DFT results

Mg3ZnSe4 [P-43m]
functional: rev-vdW-DF2
mean electron effective mass: 0.15 electron masses

In2Al2PAs3 [Pmm2]
functional: HSE06 hybrid DFT
calculated band gap: 1.8 eV

Ba2MnSnO6 [P-3m1]
functional: r2SCAN meta-GGA
calculated band gap: 2.6 eV

La3Rh3SnSb2 [Amm2]
functional: MACE-MPA-0 (machine-learned potential)
formation energy: -1.0 eV per atom

Ge2STe [Pm], neutral sulfur-site vacancy (V_S), 32-atom supercell, +0.8% in-plane biaxial strain, (001)-oriented in the ordered crystal's frame
functional: DFT (PBE)
calculated widest gap near the Fermi level: 0.278 eV
calculated gap between filled and empty levels: 0.278 eV

NaSbSeTe [R3m], (11-20) facet, d_slab = 4.2 Å
functional: HSE06@PBE
calculated band gap: 2.3 eV

SiGe [P-6m2], (0001) surface, 19.4 Å film, hydrogen-capped
functional: SCAN
ionization potential: 4.4 eV

sodium cuprate(III) [C2/m], (1 0 0) facet, d_slab = 5.7 Å
functional: PBE+U
ionization potential: 5.9 eV

rock-salt indium mononitride [Fm-3m], (0 0 1) facet, d_slab = 18.6 Å
functional: r2SCAN+D4
remark: doubtful: it includes the strain energy of another functional's geometry
surface energy: 1.2 J/m²

TaNbC2 [R-3m]
functional: DFT-LDA
lattice constant a: 3.119 Å
lattice constant c: 15.29 Å
density: 11.52 g/cm³
mean distance to the nearest neighbour: 2.202 Å
shortest distance between two atoms: 2.198 Å

Ga4AlP4As [R3m]
functional: DFT (PBEsol)
formation energy: -0.4 eV per atom

Hf2ZrSe4Te2 [C2/m], sheet, 2 layers
functional: PBE+D3(BJ)
mean distance to the nearest neighbour: 2.710 Å
height between the outermost atoms: 9.990 Å
mean spacing of the layers: 6.334 Å

SnGeSe4 [P2/m]
functional: DFT-LDA
density of states within about 0.2 eV of the Fermi level: 0.213 states/eV per atom

B8N4AsP3 [R3m]
functional: GFN1-xTB (tight binding)
volume: 9 Å³ per atom

In2SeS [P-3m1], neutral sulfur-on-selenium antisite (S_Se), (0001) biaxial strain ε = -1.5%, 32-atom cell, relative to the pure elements
functional: DFT-LDA
remark: doubtful: it includes the strain energy of another functional's geometry
formation energy: -0.3 eV

WTiMoS6 [Cm], two-dimensional crystal, 2-layer-thick film
functional: optB88-vdW
remark: doubtful
ionization potential: 6.3 eV

In3Al3P3Sb2As [P31m]
functional: DFT-LDA
formation energy: -0.2 eV per atom

K2NaAlAsP [Ima2]
functional: DFT (PBE)
volume: 27 Å³ per atom

TaWS2Se2 [P-6m2], neutral selenium-site vacancy (V_Se), 24-atom host supercell
functional: DFT (PBE)
remark: doubtful
density of states within about 0.4 eV of the Fermi level: 0.408 states/eV per atom

CsRbPtCl6 [F-43m]
functional: HSE06 hybrid DFT
calculated band gap: 3.4 eV

molybdenum mononitride [Amm2], niobium-for-molybdenum substitution (Nb_Mo), -3% biaxial strain in the (10-10) plane, 1/16 doping
functional: DFT (PBE)
density of states within about 0.4 eV of the Fermi level: 0.504 states/eV per atom

half-Heusler TaCoSb, (1 1 0) facet, d_slab = 4.2 Å
functional: DFT (PBE)
surface energy: 1.3 J/m²

MgAl2 [Fd-3m], neutral aluminum-site vacancy (V_Al), 48-atom host supercell
functional: DFT (PBEsol)
mean outward shift of the defect site's first shell of neighbours: -0.098 Å
largest shift of a host atom: 0.109 Å

VWSi2C4 [P3m1], neutral C vacancy (next to 3 Si and 1 V), 32-atom cell, from the pure elements
functional: PET-OMat-S (machine-learned potential)
formation energy: 1.7 eV

AgInSTe [R3m], (11-20) facet, d_slab = 4.0 Å
functional: DFT (PBEsol)
electron affinity: 3.4 eV

TaRu2Al [P4/mmm], (1 1 0) facet, d_slab = 6.6 Å
functional: DFT-LDA
density of states within about 0.2 eV of the Fermi level: 0.788 states/eV per atom

Ti2MnCo [Fm-3m]
functional: DFT (PBEsol)
density of states within about 0.4 eV of the Fermi level: 0.548 states/eV per atom

B3P2Sb [P3m1], neutral Sb interstitial, 24-atom cell, from the pure elements
functional: PET-OMat-S (machine-learned potential)
formation energy: 7.3 eV

defect chalcopyrite CdGa2Se4 [I-4], Tl substituting for Cd, 1 in 5
functional: DFT (PBEsol)
lattice constant a: 5.790 Å
lattice constant c: 10.77 Å
mean distance from the doped site to its 4 nearest neighbours: 2.823 Å
change in volume per atom: 1.765 %

famatinite-type Cu3SbSe4, (1 0 0) facet, d_slab = 5.6 Å
functional: r2SCAN meta-GGA
work function: 5.3 eV

FeCoB [Fmmm]
functional: DFT (PBEsol)
remark: doubtful
density of states within about 0.2 eV of the Fermi level: 0.753 states/eV per atom

majindeite (Mg2Mo3O8), neutral oxygen-site vacancy (V_O) (next to 2 Mg and 2 Mo), 26-atom host supercell
functional: DFT-LDA
remark: doubtful: the average over energy may be far from the value at the Fermi level itself, and can even change the other way
density of states within about 0.4 eV of the Fermi level: 0.158 states/eV per atom